Formula  Symmetry  System  Method  Result
PdAu₂(001)  I4/mmm  18.1 Å film  SevenNet-0 (machine-learned potential)  surface energy 0.91 J/m2
In3GaP4  R3m  neutral In vacancy (site 2 of 3), 32-atom cell  DFT-PBEsol  mean outward shift of the defect site's first shell of neighbours -0.274 Å; largest shift of a host atom 0.311 Å
carbon  I4₁/amd  N_C, under -1% of biaxial strain in the (001) plane, 1 in 32  MACE-MPA-0 (machine-learned potential)  substitution energy 1.12 eV
Mo₂CSi  P6̄m2  -  DFT-PBEsol  lattice constant a 2.953 Å; lattice constant c 6.509 Å; density 7.839 g/cm³; mean distance to the nearest neighbour 2.280 Å; mean distance from Mo to its 3 nearest neighbours 2.196 Å